[DFT (PBEsol)] monoclinic AlGa4AsSb4 (Cm, no. 8): mixing energy relative to Ga5AsSb4 and Al5AsSb4 in the Cm structure = 8.140 meV atom⁻¹